DFT results

(011̄2) PbCoMnF₆ surface in #146 / DFT-r2SCAN (remark: may be polar) / γ_surf 0.45 J m-2
(100) Li₇VAs₄ surface in #15 / r2SCAN+rVV10 / γ_surf 0.63 J m-2